Calculated properties

formula; symmetry; theory; minimum optical mode frequency at Γ from a machine-learning force field (MLFF, imaginary modes negative) [1/cm]; highest Γ-point phonon frequency without LO-TO splitting (machine-learning potential) [1/cm]; phonon ω_min over cell-doubling q (ML potential, < 0 if imaginary) [1/cm]; most negative phonon frequency (MLIP, 0 if no imaginary modes) [1/cm]; phonon ω_max (MLIP) [1/cm]; first moment of the normalised phonon DOS from a machine-learned potential [1/cm]
H5 Mg1 Rb3; Immm, no. 71; PET-MAD, harmonic (on a structure that the potential relaxed and DFT didn't); 61; 1101; 39; 0; 1222; 475